Simulation summary

Q: What does ωB97M-V//r2SCAN+rVV10 with a CCSD(T) cluster correction give for the reaction PH2* → PH* + H* (decomposition of an adsorbed fragment; the group's H moves to a surface Si atom that is two bonds from its site) at two neighbouring top atoms (Si-PH2 and bare Si) on otherwise H-saturated 4H-SiC(0001) (0.98 nm² slab cell) (remark: not checked against measurements)?
A: The reaction energy is -0.41 eV.

Task: estimate the rev-vdW-DF2 result for cyclo[CCHCHCHCHCH] adsorbed on Mo/Si-terminated tetragonal MoSi2(110) (remark: this method missed its lab check).
Answer: formation energy (against CH4(g) and H2(g)) 5.94 eV